r²SCAN+rVV10 predicts that IrO₂(101) on monoclinic ZrO₂(110) has a shortest interfacial contact distance of 2.01 angstrom and an interface dipole of 1.11 eV.